Calculated properties

According to r2SCAN + dilute-defect thermodynamics, Al2Ti (space group Cmmm) (0.2 at.% Al excess, a < b) (remark: this method missed its lab check on diffusion in compounds; uses lower magnetic states in which it wasn't relaxed) has an effective activation energy for Ti vacancy-mediated diffusion along the a axis at 300 °C (formation + migration) of 3.04 eV, an effective activation energy for diffusion along a via the Al antisite-vacancy pair at 300 °C (formation + migration) of 2.79 eV and an effective activation energy for diffusion along a via the Ti antisite-vacancy pair at 300 °C (formation + migration) of 5.69 eV.

At the PBEsol + dilute-defect thermodynamics level, TiSi2 (space group Cmcm) (Si-rich by 0.2 at.%) (remark: the same calculation in r2SCAN missed its lab check on diffusion in compounds; a lower path may exist) shows an effective Arrhenius activation energy at 300 °C for vacancy-mechanism diffusion along [010] via V_Ti, vacancy formation included of 6.83 eV, an effective activation energy for divacancy-mediated diffusion along the b axis at 300 °C (formation + migration) of 4.75 eV and a Q_eff for Ti interstitial-mediated diffusion, ∥ b, 300 °C (E_f + Em) of 9.23 eV.